Computed values

| compound | space group | case | functional | remark | result | lab value |
|---|---|---|---|---|---|---|
| Ti2VO4 | P-1 | - | r2SCAN+U | - | modulus of rigidity (G) 37 GPa; Young's modulus (Y) 103 GPa | - |
| tetragonal zircon bismuth orthovanadate | I4_1/amd | - | r2SCAN+rVV10 | - | ΔH_f -2.16 eV atom⁻¹ | - |
| Ti2Ni2Sn | P42/mnm | - | r²SCAN | - | modulus of rigidity (G) 80 GPa; Young's modulus (Y) 205 GPa | - |
| orthorhombic GaCdON | Pca2_1 | substitutional Ag impurity at the Cd site (Ag_Cd) | the study of a defect in DD-RSH-CAM (with r2SCAN's lattice and size correction) | - | defect acceptor ionization energy E_A − E_V from DD-RSH-CAM 1.21 eV; distance of the deepest charge transition level from the closer band edge, calculated with DD-RSH-CAM 0.84 eV | - |
| tetragonal PbBe2SiP4(001) | I-4 | - | band alignment in G0W0 (on r2SCAN's bands) | about 0.4 eV more on a face of like energy | ionization energy (G0W0) 4.84 eV; EA (G0W0, most stable surface) 4.04 eV | - |
| orthorhombic intermetallic Tb2Co2Al | Immm | - | r²SCAN | - | volume per atom 18.8 A^3/atom | - |
| hexagonal perovskite derivative MoNb4Ba7O20 | - | - | HSE | - | computed bandgap 3.58 eV | - |
| chalcopyrite AgAlS2 | I-42d | no spin | r2SCAN+rVV10 | - | density 3.94 g/cm3; cohesive energy E_c 4.17 eV atom⁻¹ | AgAlS2 (chalcopyrite, I-42d): density = 3.94 g/cm³ |